DFT results

When SrPd2Sb in Pnma is calculated with OFR2, the density of states N(E) averaged over approximately EF ± 0.4 eV is 0.328 states/eV per atom. We ran HSE on the (11-20) surface of ordered Mg0.8Cd0.2Te in R3m (slab thickness = 4.6 Å) and found that its mean nearest-neighbour (NN) spacing is 2.721 Å, its slab thickness between the outermost nuclei is 2.853 Å and its minimum distance between any two atoms is 2.713 Å. We ran GGA-PBEsol on a (11-20)-oriented film of BaAlSnH (thickness t ≈ 11 Å (ordered-cell indices), Cl substitution at the outermost H sites) and found that its CBM depth below vacuum is 3.72 eV. When a neutral missing Ga atom in LaCu3Ga4 in P4/mmm (32-atom host supercell, chemical potentials taken from the elemental phases) is calculated with GGA-PBEsol, the formation energy E_f is 1.75 eV. When the (010) surface of Ba2Ir2BGe2 in C2/m (slab thickness = 10.7 Å) is calculated with HSE12s (remark: doubtful: it includes the strain energy of another functional's geometry), the specific surface energy is 1.13 J/m^2. When a neutral missing Zn atom (site 2 of 3) in ordered Mg0.25Zn0.75S0.75Te0.25 in Pm (32-atom host supercell, chemical potentials taken from the elemental phases) is calculated with GGA-PBEsol, the formation energy E_f is 2.94 eV. When a substitutional Se impurity at the As site (site 1 of 2) in Al3PAsSb in P3m1 (site fraction 1/8) is calculated with PET-OMAD-S (machine-learned potential), the substitution energy E_sub is -0.30 eV. When the (10-11) surface of Fe3GaAl in R-3m (4.2 Å film) is calculated with PBEsol+DMFT, the calculated band gap is 0.00 eV.